{"formula": "In1 Mg1 Sb1", "sg": "R3m", "xc": "DFT (PBEsol)", "density of states within about 0.2 eV of the Fermi level [states/eV per atom]": 0.346}
{"formula": "Cu5 S1", "sg": "C2/m", "xc": "mBEEF", "density of states within about 0.2 eV of the Fermi level [states/eV per atom]": 0.314}
{"formula": "Ag1 Al5 Cu4", "sg": "P4/mmm", "xc": "HSE06 hybrid DFT", "density of states within about 0.2 eV of the Fermi level [states/eV per atom]": 0.254}
{"formula": "Pd5CdSb", "sg": "P4/mmm", "case": "on the lattice of Pd5InSb", "xc": "HSE06 hybrid DFT", "density of states within about 0.2 eV of the Fermi level [states/eV per atom]": 0.235}
{"formula": "N4 Zr5", "sg": "R-3m", "case": "at 5 GPa", "xc": "HLE17", "density of states within about 0.2 eV of the Fermi level [states/eV per atom]": 0.498}
{"formula": "CoNi2Ga3", "sg": "P4/mmm", "xc": "LAK", "density of states within about 0.2 eV of the Fermi level [states/eV per atom]": 0.432}
{"formula": "Cu3 Ga2 Pt2", "sg": "R3m", "case": "on the lattice of Pt2Cu3Al2", "xc": "r2SCAN meta-GGA", "density of states within about 0.2 eV of the Fermi level [states/eV per atom]": 0.374}
{"formula": "Ag1 In2 Sb1", "sg": "Amm2", "xc": "HSE06 hybrid DFT", "density of states within about 0.2 eV of the Fermi level [states/eV per atom]": 0.298, "mean Fermi velocity [10⁵ m/s]": 8.198}
{"formula": "Ir7Sn", "sg": "Fm-3m", "xc": "WC", "remark": "doubtful: the average over energy may be far from the value at the Fermi level itself, and can even change the other way", "density of states within about 0.2 eV of the Fermi level [states/eV per atom]": 0.816}
{"formula": "InAuAs2", "sg": "C2/m", "case": "+0.8% biaxial strain in the (001) plane", "xc": "r2SCAN meta-GGA", "density of states within about 0.2 eV of the Fermi level [states/eV per atom]": 0.225, "mean Fermi velocity [10⁵ m/s]": 9.125, "energy relative to the unstrained cell [meV/atom]": 1.035, "mean in-plane stress, positive in tension [GPa]": 0.973}
{"formula": "TiAgCoCu", "sg": "Pmmm", "xc": "mBEEF", "density of states within about 0.2 eV of the Fermi level [states/eV per atom]": 0.928, "mean Fermi velocity [10⁵ m/s]": 2.559}
{"formula": "Cr1 F6 Hg1", "sg": "R-3", "xc": "r2SCAN meta-GGA", "density of states within about 0.2 eV of the Fermi level [states/eV per atom]": 0.610, "spin polarisation near the Fermi level [%]": 100, "largest spin moment on one atom [μB]": 2.049}
{"formula": "C1 N3 Ti2 V2", "sg": "Cmmm", "case": "+1.2% uniaxial strain along [001]", "xc": "TM", "density of states within about 0.2 eV of the Fermi level [states/eV per atom]": 0.503}
{"formula": "Lu1 Se3", "sg": "Cmcm", "xc": "rev-vdW-DF2", "density of states within about 0.2 eV of the Fermi level [states/eV per atom]": 0.213}
{"formula": "Sc3VRu4", "sg": "R-3m", "case": "+1.5% biaxial strain in the (0001) plane", "xc": "DFT (PBEsol)", "density of states within about 0.2 eV of the Fermi level [states/eV per atom]": 0.584, "energy relative to the unstrained cell [meV/atom]": 5.457, "mean in-plane stress, positive in tension [GPa]": 3.942}
{"formula": "Hf5Pd2", "sg": "I4/mmm", "xc": "LAK", "density of states within about 0.2 eV of the Fermi level [states/eV per atom]": 1.028}
{"formula": "Al1 Br6 Ca1", "sg": "Fm-3m", "xc": "r2SCAN-L", "density of states within about 0.2 eV of the Fermi level [states/eV per atom]": 0.989}
{"formula": "Mo1 W2", "sg": "Cmcm", "case": "+0.8% biaxial strain in the (001) plane", "xc": "DFT (PBEsol)", "density of states within about 0.2 eV of the Fermi level [states/eV per atom]": 0.514, "energy relative to the unstrained cell [meV/atom]": 3.274, "mean in-plane stress, positive in tension [GPa]": 4.136}
{"formula": "Gd1 Mn1 Si1", "sg": "P4/nmm", "case": "+1% biaxial strain in the (100) plane", "xc": "r2SCAN meta-GGA", "density of states within about 0.2 eV of the Fermi level [states/eV per atom]": 0.606, "spin polarisation near the Fermi level [%]": -31.36, "largest spin moment on one atom [μB]": 6.928}
{"formula": "1T-Nb2CS2", "sg": "P-3m1", "case": "at 0.5 GPa", "xc": "DFT-LDA", "density of states within about 0.2 eV of the Fermi level [states/eV per atom]": 0.263}
{"formula": "Ba1 Ge2 Ni1", "sg": "R-3m", "xc": "BLYP", "density of states within about 0.2 eV of the Fermi level [states/eV per atom]": 0.439, "mean Fermi velocity [10⁵ m/s]": 5.088}
{"formula": "Ti2Ag2CoCuAl2", "sg": "P-4m2", "xc": "DFT-LDA", "density of states within about 0.2 eV of the Fermi level [states/eV per atom]": 0.588, "shear modulus (Hill average) [GPa]": 36.30, "Young's modulus (Hill average) [GPa]": 101.3, "elastic constant C11 [GPa]": 241.3, "elastic constant C12 [GPa]": 91.93, "elastic constant C13 [GPa]": 150.3}
{"formula": "Cr1 Ta3 Zr2", "sg": "R-3m", "case": "-1.2% uniaxial strain along [1-100]", "xc": "WC", "density of states within about 0.2 eV of the Fermi level [states/eV per atom]": 1.545}
{"formula": "Zr3GaC", "sg": "Cmcm", "xc": "TM", "density of states within about 0.2 eV of the Fermi level [states/eV per atom]": 0.693}
{"formula": "N4 U1 W1", "sg": "P4/mmm", "xc": "HSE12", "density of states within about 0.2 eV of the Fermi level [states/eV per atom]": 0.088}
{"formula": "Fe2 Ni3 Pt1", "sg": "P4/mmm", "xc": "AM05", "density of states within about 0.2 eV of the Fermi level [states/eV per atom]": 1.051, "spin polarisation near the Fermi level [%]": -51.54, "largest spin moment on one atom [μB]": 2.621}
{"formula": "ThFe2Si2", "sg": "I4/mmm", "case": "-2.4% uniaxial strain along [100]", "xc": "DFT-LDA", "density of states within about 0.2 eV of the Fermi level [states/eV per atom]": 0.631}
{"formula": "MnFe2Ni", "sg": "P4/mmm", "case": "+1.6% biaxial strain in the (001) plane, other dimensions held", "xc": "DFT (PBEsol)", "remark": "doubtful", "density of states within about 0.2 eV of the Fermi level [states/eV per atom]": 1.043, "mean Fermi velocity [10⁵ m/s]": 3.083, "spin polarisation near the Fermi level [%]": 11.23, "largest spin moment on one atom [μB]": 1.999, "energy relative to the unstrained cell [meV/atom]": 6.858, "mean in-plane stress, positive in tension [GPa]": 6.231}
{"formula": "Rh5Al3", "sg": "Cmmm", "case": "+1% biaxial strain in the (010) plane", "xc": "r2SCAN meta-GGA", "density of states within about 0.2 eV of the Fermi level [states/eV per atom]": 0.539, "energy relative to the unstrained cell [meV/atom]": 3.074, "mean in-plane stress, positive in tension [GPa]": 3.495}
{"formula": "Hg1 Pb1 S1 Te1", "sg": "R3m", "case": "at 0.5 GPa", "xc": "r2SCAN meta-GGA", "density of states within about 0.2 eV of the Fermi level [states/eV per atom]": 0.222}
{"formula": "Hf2 N1 O1 Zr6", "sg": "Fm-3m", "case": "-0.5% uniaxial strain along [110]", "xc": "r2SCAN meta-GGA", "density of states within about 0.2 eV of the Fermi level [states/eV per atom]": 0.768, "energy relative to the unstrained cell [meV/atom]": 0.299, "uniaxial stress, positive in tension [GPa]": -1.004}
{"formula": "Se4 Ta1 Te2 Ti2", "sg": "P3m1", "xc": "r2SCAN meta-GGA", "remark": "doubtful: the average over energy may be far from the value at the Fermi level itself, and can even change the other way", "density of states within about 0.2 eV of the Fermi level [states/eV per atom]": 0.685}